Relaxed structures from a DFT study of interstitial N in a stack of amorphous Ta2O5 between TiN(001) electrodes with 5.2 more O per nm²

They can include metastable forms and reference structures, such as a clean host or a free molecule. Learned potentials proposed many of the starting structures, and made any amorphous part.

A periodic cell (N66O112Ta40Ti65), relaxed in r2SCAN:
283
Lattice="10.79 0 0 0 10.79 0 -1.1909 1.031 29.9205" pbc="T T T"
Ti 9.623 1.379 0.039
Ti 10.421 7.942 0.013
Ti 7.097 2.941 0.104
Ti 0.574 3.82 0.103
Ti 6.32 7.176 0.093
Ti 1.301 10.462 0.107
N 2.585 4.244 0.234
N 7.535 0.901 0.313
N 0.938 1.756 0.301
N 5.034 2.555 0.28
N 9.2 3.376 0.31
N 6.741 5.041 0.295
N 0.068 5.91 0.258
N 4.204 6.76 0.268
N 8.377 7.547 0.253
N 1.764 8.416 0.291
N 5.916 9.249 0.293
N 10.04 10.047 0.309
N 3.387 0.126 0.4
Ti 5.479 0.51 0.408
N 5.475 0.512 2.349
N 9.628 1.34 2.335
N 7.125 2.993 2.321
N 0.502 3.834 2.304
Ti 2.583 4.24 2.325
N 4.643 4.664 2.323
Ti 6.726 5.082 2.329
N 8.792 5.482 2.335
Ti 0.076 5.909 2.324
N 2.151 6.316 2.312
Ti 4.207 6.718 2.318
N 6.302 7.138 2.304
Ti 8.388 7.549 2.338
N 10.45 7.971 2.308
Ti 1.755 8.384 2.338
N 3.816 8.81 2.342
N 7.965 9.632 2.334
N 1.312 10.466 2.319
Ti 3.351 0.104 2.404
Ti 7.596 0.918 2.398
Ti 0.923 1.763 2.366
N 2.982 2.179 2.394
Ti 5.02 2.637 2.397
Ti 9.201 3.424 2.354
Ti 5.891 9.174 2.391
Ti 10.037 10.042 2.353
Ti 5.484 0.507 4.447
N 0.067 5.902 4.441
Ti 6.308 7.141 4.449
N 1.73 8.39 4.439
N 7.549 0.927 4.513
Ti 9.607 1.352 4.47
N 0.897 1.755 4.467
Ti 2.982 2.178 4.539
N 5.059 2.591 4.516
Ti 7.137 3.006 4.467
N 9.202 3.417 4.483
Ti 0.479 3.844 4.457
N 2.567 4.248 4.45
Ti 4.645 4.67 4.476
N 6.712 5.069 4.493
Ti 8.783 5.475 4.464
Ti 2.146 6.313 4.472
N 4.227 6.731 4.457
N 8.369 7.559 4.464
Ti 10.434 7.961 4.473
Ti 3.814 8.8 4.487
N 5.89 9.216 4.479
Ti 7.961 9.644 4.473
N 10.028 10.057 4.472
Ti 1.311 10.462 4.456
N 3.393 10.88 4.49
Ti 0.031 5.889 6.54
Ti 1.719 8.412 6.521
N 5.477 0.513 6.622
N 9.604 1.349 6.627
Ti 0.86 1.729 6.557
Ti 5.105 2.615 6.593
Ti 9.178 3.414 6.634
N 0.483 3.831 6.591
Ti 2.576 4.25 6.576
N 4.645 4.654 6.65
N 8.777 5.492 6.597
N 2.141 6.317 6.584
Ti 4.264 6.701 6.571
N 6.298 7.14 6.612
Ti 8.334 7.548 6.598
N 10.427 7.984 6.594
N 3.811 8.793 6.59
Ti 5.906 9.223 6.574
N 7.959 9.646 6.626
Ti 10.009 10.087 6.577
N 1.304 10.465 6.59
Ti 3.393 10.876 6.577
Ti 7.562 0.939 6.653
N 2.976 2.161 6.657
N 7.13 3.007 6.67
Ti 6.724 5.083 6.68
N 0.907 1.732 8.635
N 2.571 4.237 8.596
N 0.042 5.91 8.6
N 1.703 8.395 8.559
N 5.878 9.215 8.616
N 3.377 10.865 8.627
N 7.536 0.944 8.746
Ti 2.871 2.085 8.654
N 9.259 3.45 8.656
N 6.731 5.107 8.727
N 4.211 6.711 8.662
N 8.357 7.557 8.655
Ti -0.338 7.994 8.731
Ti 3.77 8.748 8.728
N 10.024 10.091 8.685
N 4.985 2.535 8.761
Ti 0.488 3.882 8.838
Ti 2.111 6.357 8.769
Ti 5.497 0.378 8.991
Ti 7.994 9.64 9.005
Ti 1.288 10.418 8.967
Ti 9.704 1.381 9.121
Ti 7.128 3.049 9.108
Ti 4.523 4.64 9.053
Ti 8.836 5.554 9.144
Ti 6.262 7.178 9.058
N 5.346 3.056 10.023
O 3.612 8.835 10.539
O 0.689 3.789 10.602
O 1.982 6.408 10.572
O -0.34 8.016 10.562
O 1.593 10.428 10.712
O 5.216 11.021 10.732
O 7.86 3.186 10.832
O 6.18 7.441 10.807
O 7.752 9.517 10.759
O 10.152 1.535 10.854
O 9.027 5.809 10.9
O 3.797 4.716 10.983
O 3.156 1.71 11.119
Ta 3.435 10.447 11.454
Ta 0.43 2.601 12.137
Ta 4.151 3.099 12.072
Ta 9.959 7.171 12.102
Ta 2.361 5.62 12.207
Ta 6.737 8.725 12.258
O 5.941 2.937 12.487
Ta 7.781 3.503 12.665
O 2.092 3.659 12.704
O 0.5 5.968 12.74
O 4.794 9.442 12.663
O 8.257 7.726 12.834
O 9.805 3.479 12.886
O 3.032 7.146 12.985
O 0.005 8.677 12.997
O 0.856 1.071 13.196
O 2.6 9.986 13.207
O 7.115 10.313 13.247
O 7.168 5.152 13.319
O 4.285 4.903 13.367
O 5.725 7.524 13.648
O 3.989 2.043 13.843
O 7.881 2.173 14.004
Ta 0.689 10.079 13.994
Ta 3.829 8.507 14.126
O 9.588 10.653 14.153
Ta 5.648 5.691 14.454
Ta 7.925 11.212 14.72
O 1.798 8.427 14.915
O 5.726 3.899 15.388
O 4.274 6.842 15.443
Ta 4.62 2.388 15.547
O 4.32 9.702 15.52
O 6.064 0.999 15.678
O 9.783 7.886 15.792
O 7.286 9.629 15.796
O 7.137 6.271 15.871
O 0.587 10.355 15.908
O 3.119 3.442 16.082
O 1.017 5.771 16.225
O 8.935 1.007 16.505
Ta 0.888 7.602 16.466
Ta 8.038 8.011 16.518
O 0.638 2.612 16.584
Ta 5.435 10.272 17.032
Ta 0.137 0.962 17.143
Ta 1.835 4.23 17.245
O 5.79 8.348 17.236
O 4.198 1.267 17.263
O 2.593 7.954 17.324
O 7.733 3.299 17.472
O 5.376 5.393 17.537
Ta 4.215 6.96 17.521
Ta 7.187 5.105 17.706
O 8.478 6.533 17.907
O 2.964 5.505 17.956
O 8.593 8.972 18.016
O 6.772 11.149 18.198
O 1.602 11.204 18.223
Ta 8.127 1.627 18.308
O 0.182 7.759 18.274
O 4.175 10.05 18.616
O 2.559 2.922 18.711
O 0.502 4.341 18.702
O 9.92 1.178 18.78
Ta 3.185 1.056 19.097
O 4.59 7.475 19.266
Ta 9.411 7.76 19.392
O 7.079 5.112 19.54
O 8.02 2.383 20.064
O 7.433 7.944 20.163
O 4.7 1.311 20.324
Ta 1.229 3.588 20.261
Ta 3.693 8.804 20.305
O 9.256 6.286 20.503
O 2.605 10.4 20.648
O 1.901 1.804 20.722
O 9.666 9.075 20.802
O 2.418 4.788 20.93
O 2.742 7.465 21.129
O 7.074 10.629 21.12
O -0.426 3.427 21.198
Ta 7.249 6.274 21.173
O 5.364 5.96 21.401
O 4.875 9.185 21.633
Ta 8.541 3.079 21.78
Ta 8.079 9.22 21.825
Ta 5.655 0.903 21.96
Ta 3.588 5.902 22.148
O 7.964 4.766 22.228
O 6.711 2.324 22.328
Ta 2.088 11.512 22.413
O 7.465 7.59 22.634
O 3.984 1.445 22.9
O 3.986 4.325 23.141
O 0.431 11.036 23.07
O 1.81 5.932 23.207
O 9.177 2.149 23.294
O 1.805 2.423 23.307
O 8.784 10.105 23.317
O 4.198 7.256 23.397
O 2.87 9.956 23.421
O 5.826 10.424 23.515
Ta 4.47 9.11 23.739
Ta 3.328 2.956 24.338
Ta 9.705 11.466 24.37
Ta 1.384 5.901 24.951
O 0.455 7.63 25.008
O 5.147 3.048 25.288
O 2.428 4.254 25.338
O -0.264 5.057 25.449
O 0.285 1.369 25.563
O 4.646 8.739 25.596
O 8.351 1.231 25.743
O 3.007 1.466 25.679
O 7.85 4.272 25.877
O 9.564 9.996 25.86
O 5.474 5.924 25.985
O 2.651 6.882 26.01
O 1.323 9.842 26.324
Ta 6.066 4.181 26.373
O 9.201 7.219 26.417
Ta -0.077 8.572 26.522
Ta 9.153 5.43 26.719
Ta 4.327 7.213 26.726
Ta 1.663 11.686 26.815
Ta 8.776 11.212 27.395
O 1.865 2.536 28.047
O 5.817 3.754 28.146
O 3.664 5.88 28.137
O 7.616 6.022 28.064
O 0.771 7.633 28.053
O 7.056 10.732 28.104
O -0.1 11.482 28.137
O 8.519 2.206 28.198
O -0.658 4.842 28.191
O 5.008 8.172 28.204
O 9.335 9.269 28.154
O 2.7 10.563 28.208
Ti 1.822 3.083 29.717
Ti 7.584 6.41 29.767
Ti 0.973 7.425 29.817
Ti 2.654 9.949 29.841
Ti 3.448 5.687 29.859
Ti 6.753 10.684 29.897

A periodic cell (N66O112Ta40Ti65), relaxed in r2SCAN:
283
Lattice="10.79 0 0 0 10.79 0 -1.1909 1.031 29.9205" pbc="T T T"
Ti 9.646 1.381 0.024
Ti 10.446 7.942 0.012
Ti 7.123 2.948 0.079
Ti 0.596 3.826 0.088
Ti 6.343 7.175 0.074
Ti 1.326 10.467 0.101
N 2.606 4.247 0.209
N 0.091 5.915 0.239
N 4.225 6.769 0.246
N 8.4 7.548 0.238
N 7.556 0.905 0.293
N 0.963 1.76 0.283
N 5.058 2.56 0.254
N 9.221 3.377 0.292
N 6.764 5.043 0.271
N 1.787 8.42 0.275
N 5.936 9.251 0.271
N 10.061 10.054 0.29
N 3.409 0.129 0.379
Ti 5.5 0.515 0.383
N 5.5 0.517 2.325
N 9.652 1.345 2.317
Ti 0.943 1.772 2.345
N 7.15 2.994 2.297
Ti 9.233 3.423 2.327
N 0.523 3.839 2.28
Ti 2.602 4.249 2.305
N 4.664 4.669 2.279
Ti 6.758 5.087 2.31
N 8.821 5.487 2.305
Ti 0.097 5.91 2.305
N 2.175 6.323 2.289
Ti 4.232 6.728 2.289
N 6.327 7.145 2.28
Ti 8.411 7.562 2.312
N 10.475 7.977 2.289
Ti 1.784 8.384 2.321
N 3.841 8.814 2.322
N 7.988 9.636 2.311
Ti 10.063 10.05 2.336
N 1.336 10.471 2.301
Ti 3.376 0.107 2.382
Ti 7.621 0.921 2.373
N 3.008 2.185 2.368
Ti 5.038 2.633 2.354
Ti 5.912 9.181 2.365
Ti 5.51 0.519 4.42
N 0.926 1.76 4.445
Ti 7.159 3.003 4.447
Ti 0.507 3.848 4.431
N 2.595 4.256 4.418
Ti 4.672 4.669 4.42
N 6.744 5.079 4.431
Ti 8.823 5.489 4.432
N 0.098 5.911 4.419
N 4.255 6.736 4.435
Ti 6.335 7.155 4.421
N 8.396 7.566 4.445
N 1.756 8.401 4.419
Ti 7.985 9.644 4.45
Ti 1.338 10.469 4.44
N 7.573 0.93 4.485
Ti 9.631 1.354 4.454
Ti 3.016 2.181 4.514
N 5.088 2.598 4.472
N 9.23 3.422 4.457
Ti 2.174 6.327 4.452
Ti 10.46 7.972 4.454
Ti 3.84 8.811 4.471
N 5.915 9.225 4.46
N 10.052 10.064 4.452
N 3.421 10.887 4.462
Ti 0.881 1.745 6.532
Ti 2.619 4.273 6.533
Ti 6.764 5.092 6.523
N 8.823 5.503 6.541
Ti 0.058 5.889 6.515
Ti 1.747 8.422 6.497
Ti 10.027 10.097 6.549
Ti 3.44 10.885 6.538
N 5.5 0.522 6.589
Ti 7.566 0.938 6.626
N 9.629 1.356 6.616
N 3.009 2.174 6.601
Ti 5.122 2.647 6.606
N 7.159 3.009 6.63
Ti 9.212 3.42 6.616
N 0.511 3.836 6.567
N 4.691 4.667 6.553
N 2.169 6.332 6.564
Ti 4.299 6.69 6.563
N 6.326 7.147 6.587
Ti 8.366 7.563 6.605
N 10.457 7.999 6.578
N 3.838 8.8 6.571
Ti 5.936 9.218 6.578
N 7.98 9.652 6.604
N 1.333 10.48 6.569
N 1.73 8.417 8.547
N 0.946 1.753 8.608
Ti 2.993 2.128 8.559
N 9.298 3.437 8.636
N 2.547 4.235 8.559
N 7.096 5.144 8.577
N 0.104 5.918 8.584
N 4.21 6.704 8.635
N 8.404 7.587 8.641
N 5.895 9.207 8.607
N 3.419 10.899 8.62
N 7.553 0.951 8.71
N 5.023 2.588 8.72
Ti 2.095 6.382 8.711
Ti -0.3 8.072 8.715
Ti 3.794 8.788 8.703
N 10.042 10.103 8.671
Ti 0.549 3.817 8.825
Ti 1.333 10.472 8.939
Ti 5.476 0.48 9.002
Ti 9.699 1.367 9.036
Ti 7.14 3.06 8.983
Ti 7.969 9.642 9.012
Ti 6.217 7.118 9.071
Ti 9.007 5.595 9.171
Ti 4.325 4.641 9.411
N 6.149 4.97 9.533
O 3.625 8.807 10.517
O 0.717 3.77 10.635
O 2.073 6.329 10.569
O -0.316 8.008 10.565
O 1.615 10.441 10.691
O 5.208 11.024 10.734
O 10.094 1.521 10.812
O 7.655 3.018 10.751
O 6.142 7.514 10.815
O 7.755 9.526 10.777
O 9.025 5.802 10.941
O 3.698 4.43 11.152
O 3.17 1.645 11.418
Ta 3.442 10.4 11.464
Ta 0.248 2.6 12.106
Ta 9.918 7.206 12.101
Ta 2.28 5.607 12.247
Ta 6.703 8.726 12.253
O 5.676 2.868 12.362
Ta 3.839 2.967 12.589
Ta 7.542 3.421 12.587
O 4.758 9.418 12.697
O 9.564 3.451 12.781
O 0.45 6.001 12.753
O 8.208 7.716 12.848
O 1.893 3.67 12.891
O 3.007 7.119 13.007
O -0.054 8.714 13.02
O 0.794 1.1 13.176
O 2.561 9.984 13.22
O 6.979 5.076 13.263
O 7.06 10.322 13.264
O 4.152 4.847 13.575
O 5.681 7.497 13.674
O 7.657 2.161 13.968
Ta 0.649 10.127 13.984
O 9.541 10.722 14.146
O 3.902 1.93 14.214
Ta 3.772 8.508 14.175
Ta 5.603 5.716 14.514
Ta 7.866 11.205 14.733
O 1.774 8.434 14.932
O 5.791 3.929 15.524
O 4.224 6.876 15.505
O 4.31 9.704 15.562
O 6.071 0.984 15.805
Ta 4.686 2.436 15.835
O 9.775 7.877 15.799
O 7.297 9.595 15.78
O 7.09 6.272 15.871
O 0.559 10.395 15.891
O 3.178 3.522 16.244
O 1.011 5.772 16.234
O 8.919 1.025 16.513
Ta 0.867 7.603 16.481
Ta 8.033 7.998 16.528
O 0.638 2.662 16.585
Ta 0.128 1.002 17.134
Ta 5.413 10.231 17.112
Ta 1.787 4.264 17.31
O 5.789 8.349 17.282
O 4.252 1.358 17.444
O 2.555 7.993 17.356
O 7.667 3.255 17.527
O 5.328 5.414 17.59
Ta 4.153 6.962 17.578
Ta 7.139 5.077 17.711
O 8.449 6.49 17.901
O 8.585 8.942 18.026
O 2.896 5.554 18.059
O 1.603 11.236 18.191
Ta 8.112 1.587 18.339
O 0.154 7.723 18.285
O 6.785 11.071 18.258
O 4.117 10.053 18.638
O 0.449 4.359 18.748
O 9.927 1.187 18.78
O 2.499 2.94 18.775
Ta 3.129 1.079 19.184
O 4.569 7.512 19.301
Ta 9.385 7.716 19.41
O 7.053 5.082 19.544
O 8.006 2.334 20.093
O 7.422 7.914 20.164
Ta 1.18 3.598 20.309
Ta 3.641 8.821 20.336
O 4.667 1.274 20.374
O 9.231 6.239 20.513
O 2.527 10.403 20.66
O 1.866 1.812 20.763
O 9.665 9.029 20.812
O 2.377 4.798 20.958
O -0.471 3.422 21.237
Ta 7.217 6.251 21.18
O 2.711 7.471 21.153
O 7.062 10.587 21.157
O 5.335 5.957 21.392
O 4.815 9.254 21.655
Ta 8.493 3.056 21.811
Ta 8.086 9.191 21.85
Ta 5.629 0.845 22.004
O 7.906 4.744 22.248
Ta 3.565 5.897 22.166
O 6.684 2.277 22.352
Ta 2.052 11.503 22.454
O 7.449 7.565 22.639
O 3.964 1.424 22.93
O 3.973 4.321 23.139
O 0.391 11.03 23.074
O 1.802 5.933 23.216
O 9.146 2.145 23.32
O 1.784 2.419 23.326
O 8.773 10.084 23.334
O 4.198 7.259 23.4
O 2.82 9.948 23.456
O 5.804 10.395 23.572
Ta 4.425 9.106 23.787
Ta 3.321 2.947 24.351
Ta 9.68 11.461 24.398
Ta 1.37 5.896 24.961
O 0.449 7.626 25.002
O 5.146 3.038 25.272
O 2.423 4.247 25.343
O -0.275 5.049 25.439
O 0.276 1.364 25.559
O 4.585 8.742 25.628
O 3.003 1.461 25.677
O 8.331 1.224 25.753
O 7.853 4.267 25.856
O 9.555 9.993 25.865
O 5.474 5.917 25.962
O 2.641 6.868 26.013
O 1.316 9.84 26.311
Ta 6.071 4.175 26.351
O 9.199 7.218 26.407
Ta -0.077 8.567 26.521
Ta 9.144 5.431 26.717
Ta 4.319 7.177 26.744
Ta 1.66 11.678 26.818
Ta 8.783 11.206 27.407
O 1.874 2.539 28.028
O 0.782 7.629 28.037
O 5.831 3.749 28.122
O 3.675 5.872 28.131
O 7.62 6.016 28.051
O 9.353 9.267 28.149
O 7.065 10.727 28.099
O -0.084 11.481 28.13
O 8.537 2.211 28.183
O -0.648 4.846 28.174
O 5.043 8.157 28.187
O 2.711 10.56 28.186
Ti 1.838 3.09 29.698
Ti 7.601 6.417 29.757
Ti 0.995 7.428 29.804
Ti 2.674 9.95 29.826
Ti 3.466 5.681 29.873
Ti 6.77 10.687 29.898

A periodic cell (N66O112Ta40Ti65), relaxed in r2SCAN:
283
Lattice="10.79 0 0 0 10.79 0 -1.1909 1.031 29.9205" pbc="T T T"
Ti 9.648 1.372 0.032
Ti 10.445 7.93 0.014
Ti 7.124 2.935 0.092
Ti 0.602 3.816 0.094
Ti 6.344 7.161 0.088
Ti 1.327 10.456 0.1
N 2.61 4.239 0.22
N 0.093 5.903 0.25
N 8.404 7.534 0.246
N 7.56 0.894 0.301
N 0.967 1.75 0.292
N 5.062 2.548 0.269
N 9.224 3.368 0.304
N 6.766 5.034 0.29
N 4.231 6.751 0.254
N 1.791 8.409 0.282
N 5.94 9.24 0.28
N 10.066 10.041 0.297
N 3.415 0.119 0.387
Ti 5.507 0.503 0.393
N 5.504 0.505 2.331
N 9.659 1.333 2.323
N 7.154 2.984 2.312
Ti 9.235 3.417 2.342
N 0.528 3.828 2.292
Ti 2.609 4.235 2.318
N 4.67 4.657 2.313
Ti 6.755 5.073 2.329
N 8.82 5.475 2.326
Ti 0.098 5.901 2.317
N 2.178 6.31 2.299
Ti 4.239 6.713 2.309
N 6.33 7.13 2.294
Ti 8.41 7.54 2.324
N 10.479 7.963 2.298
Ti 1.789 8.375 2.324
N 3.845 8.803 2.328
N 7.994 9.621 2.317
Ti 10.073 10.034 2.341
N 1.341 10.458 2.306
Ti 3.376 0.096 2.391
Ti 7.63 0.912 2.387
Ti 0.947 1.756 2.353
N 3.012 2.174 2.379
Ti 5.045 2.63 2.375
Ti 5.915 9.164 2.373
Ti 5.517 0.5 4.429
Ti 0.517 3.838 4.444
N 2.598 4.245 4.432
N 0.099 5.897 4.431
N 4.259 6.724 4.443
Ti 6.344 7.144 4.433
N 1.76 8.386 4.427
Ti 1.344 10.454 4.443
N 7.584 0.914 4.488
Ti 9.641 1.338 4.457
N 0.934 1.749 4.455
Ti 3.022 2.172 4.522
N 5.093 2.582 4.484
Ti 7.163 2.991 4.46
N 9.235 3.408 4.468
Ti 4.67 4.655 4.467
N 6.742 5.064 4.492
Ti 8.823 5.474 4.454
Ti 2.169 6.313 4.456
N 8.401 7.55 4.46
Ti 10.46 7.957 4.46
Ti 3.847 8.797 4.469
N 5.921 9.211 4.467
Ti 7.994 9.628 4.452
N 10.06 10.049 4.459
N 3.427 10.876 4.473
Ti 0.897 1.725 6.547
Ti 2.592 4.254 6.544
Ti 0.058 5.887 6.528
Ti 4.296 6.717 6.549
Ti 1.754 8.409 6.514
N 5.513 0.506 6.587
Ti 7.599 0.909 6.594
N 9.648 1.337 6.613
N 3.017 2.163 6.635
Ti 5.14 2.584 6.6
N 7.171 2.987 6.642
Ti 9.22 3.405 6.613
N 0.518 3.824 6.579
N 4.675 4.644 6.644
Ti 6.758 5.08 6.611
N 8.81 5.485 6.594
N 2.171 6.316 6.568
N 6.33 7.139 6.601
Ti 8.357 7.548 6.624
N 10.46 7.98 6.588
N 3.845 8.799 6.573
Ti 5.943 9.221 6.592
N 7.993 9.633 6.601
Ti 10.049 10.075 6.564
N 1.345 10.466 6.577
Ti 3.431 10.873 6.551
N 1.74 8.399 8.543
N 0.97 1.741 8.618
Ti 3.005 2.149 8.625
N 9.288 3.418 8.631
N 2.582 4.235 8.583
N 0.088 5.903 8.599
N 4.236 6.733 8.594
N 5.901 9.235 8.605
N 3.43 10.891 8.622
N 7.593 0.921 8.715
N 5.098 2.578 8.711
N 6.811 5.051 8.704
Ti 2.136 6.333 8.748
N 8.38 7.544 8.655
Ti -0.284 8.031 8.732
Ti 3.817 8.775 8.712
N 10.069 10.082 8.668
Ti 0.565 3.835 8.832
Ti 4.618 4.655 8.902
Ti 1.351 10.457 8.949
Ti 5.476 0.463 9.006
Ti 7.24 2.895 8.973
Ti 7.988 9.651 9.046
Ti 9.752 1.348 9.06
Ti 8.953 5.557 9.117
Ti 6.242 7.107 9.11
N 6.147 5.244 9.932
O 3.621 8.828 10.52
O 0.7 3.777 10.621
O 2.065 6.387 10.559
O -0.304 8.011 10.562
O 7.669 2.999 10.73
O 1.609 10.431 10.695
O 5.226 11.026 10.739
O 10.121 1.525 10.816
O 7.82 9.55 10.787
O 9.063 5.792 10.878
O 6.079 7.673 10.853
O 3.683 4.461 11.067
O 3.167 1.665 11.258
Ta 3.446 10.419 11.466
Ta 0.273 2.63 12.127
Ta 9.941 7.184 12.095
Ta 2.356 5.613 12.212
O 5.708 2.878 12.298
Ta 6.703 8.73 12.28
Ta 3.867 3.039 12.374
Ta 7.548 3.45 12.576
O 0.49 5.997 12.722
O 4.753 9.465 12.713
O 9.571 3.476 12.769
O 8.224 7.699 12.825
O 1.907 3.674 12.852
O 3.021 7.162 12.972
O -0.064 8.713 13.009
O 0.786 1.111 13.17
O 2.543 10.008 13.21
O 7.058 10.393 13.227
O 6.991 5.1 13.26
O 4.151 4.908 13.494
O 5.696 7.545 13.697
O 7.662 2.22 13.976
Ta 0.627 10.13 13.977
O 3.898 2.012 14.089
O 9.53 10.74 14.142
Ta 3.756 8.529 14.161
Ta 5.585 5.725 14.488
Ta 7.844 11.237 14.706
O 1.755 8.446 14.916
O 5.73 3.946 15.46
O 4.204 6.883 15.48
O 4.279 9.727 15.555
Ta 4.628 2.441 15.732
O 6.042 1.011 15.764
O 9.75 7.9 15.792
O 7.276 9.631 15.761
O 7.08 6.288 15.864
O 0.547 10.401 15.888
O 3.133 3.523 16.205
O 0.983 5.79 16.237
O 8.903 1.055 16.505
Ta 0.845 7.623 16.468
Ta 8.001 8.025 16.514
O 0.613 2.666 16.595
Ta 0.104 1.004 17.133
Ta 5.391 10.268 17.081
Ta 1.774 4.276 17.296
O 2.54 8.001 17.339
O 5.77 8.37 17.255
O 4.197 1.335 17.372
O 7.657 3.294 17.499
O 5.314 5.426 17.562
Ta 4.144 6.981 17.551
Ta 7.127 5.109 17.7
O 8.434 6.526 17.895
O 2.89 5.563 18.033
O 8.557 8.973 18.014
O 6.757 11.121 18.234
O 1.575 11.241 18.206
Ta 8.094 1.621 18.315
O 0.138 7.763 18.274
O 4.116 10.066 18.633
O 0.448 4.371 18.75
O 9.896 1.186 18.777
O 2.499 2.949 18.759
Ta 3.126 1.082 19.151
O 4.559 7.518 19.282
Ta 9.368 7.752 19.391
O 7.037 5.117 19.535
O 8.001 2.379 20.076
O 7.405 7.944 20.164
Ta 1.191 3.609 20.301
Ta 3.646 8.825 20.328
O 4.663 1.301 20.354
O 9.221 6.272 20.495
O 2.541 10.412 20.661
O 1.867 1.82 20.757
O 9.648 9.059 20.803
O 2.388 4.806 20.958
O 7.061 10.621 21.139
O -0.46 3.431 21.235
Ta 7.221 6.27 21.171
O 2.717 7.478 21.155
O 5.335 5.969 21.393
O 4.831 9.24 21.645
Ta 8.502 3.073 21.795
Ta 8.07 9.213 21.838
Ta 5.631 0.88 21.978
O 7.92 4.762 22.233
Ta 3.573 5.908 22.164
O 6.682 2.309 22.34
Ta 2.062 11.516 22.443
O 7.444 7.585 22.635
O 3.966 1.44 22.922
O 3.98 4.329 23.146
O 0.405 11.036 23.081
O 1.806 5.933 23.227
O 9.145 2.144 23.309
O 1.789 2.429 23.329
O 8.771 10.097 23.329
O 4.198 7.267 23.405
O 2.839 9.959 23.447
O 5.813 10.417 23.544
Ta 4.446 9.119 23.766
Ta 3.328 2.955 24.347
Ta 9.683 11.465 24.384
Ta 1.385 5.896 24.971
O 0.457 7.623 25.012
O 5.152 3.042 25.284
O 2.436 4.251 25.355
O -0.263 5.046 25.449
O 0.276 1.365 25.567
O 4.624 8.748 25.616
O 3.007 1.462 25.677
O 8.336 1.221 25.754
O 7.856 4.265 25.867
O 9.563 9.99 25.864
O 5.484 5.922 25.969
O 2.654 6.879 26.025
O 1.325 9.837 26.316
Ta 6.074 4.178 26.363
O 9.206 7.212 26.415
Ta -0.072 8.567 26.525
Ta 9.154 5.424 26.72
Ta 4.337 7.201 26.73
Ta 1.663 11.679 26.812
Ta 8.785 11.201 27.402
O 1.878 2.531 28.039
O 0.785 7.625 28.047
O 5.837 3.747 28.137
O 3.69 5.864 28.131
O 7.624 6.011 28.06
O 7.069 10.72 28.105
O -0.083 11.472 28.136
O 8.541 2.201 28.192
O -0.645 4.837 28.184
O 5.041 8.155 28.198
O 9.353 9.259 28.154
O 2.715 10.553 28.193
Ti 1.845 3.078 29.708
Ti 7.606 6.405 29.765
Ti 1 7.415 29.811
Ti 2.68 9.941 29.827
Ti 3.473 5.679 29.857
Ti 6.776 10.676 29.902
